Simulation summary

With ωB97M-V/SMD//B3LYP-D4 with no outer waters, we obtain for aqueous [MoF4(OH)2]²⁻ (octahedral, triplet) a Mo–F Wiberg bond index (min) of 0.45, a highest molybdenum–fluorine Wiberg bond order of 0.47 and a Mo–hydroxido Wiberg BO of 0.74. Calculations on aqueous [MoOF6]²⁻ (pentagonal bipyramidal, singlet) with ωB97M-V/SMD//B3LYP-D4 with no outer waters yield a Mo–F Wiberg bond index (min) of 0.42, a highest molybdenum–fluorine Wiberg bond order of 0.55 and a Mo–O(oxo) WBI of 1.87. With ωB97M-V/SMD//B3LYP-D4 with no outer waters, we obtain for aqueous [MoOF2(OH)2]⁻ (distorted trigonal bipyramidal, doublet) a Mo–F Wiberg bond index (min) of 0.53, a highest molybdenum–fluorine Wiberg bond order of 0.54, a Mo–O(oxo) WBI of 1.79 and a Mo–hydroxido Wiberg BO of 0.70. With ωB97M-V/SMD//B3LYP-D4 with no outer waters, we obtain for aqueous [MoO2F4]³⁻ (distorted octahedral, doublet) a Mo–F Wiberg bond index (min) of 0.31, a highest molybdenum–fluorine Wiberg bond order of 0.42 and a Mo–O(oxo) WBI of 1.46. Calculations on [MoF2(OH)3(H2O)]⁻ in aqueous solution (distorted octahedral, triplet) with ωB97M-V/SMD//B3LYP-D4 with no outer waters yield a Mo–F Wiberg bond index (min) of 0.46, a highest molybdenum–fluorine Wiberg bond order of 0.47, a lowest Mo–hydroxide bond order (Wiberg) of 0.71, a largest Mo–hydroxide Wiberg bond order of 0.82 and a Mo–O(water) Wiberg bond order of 0.21.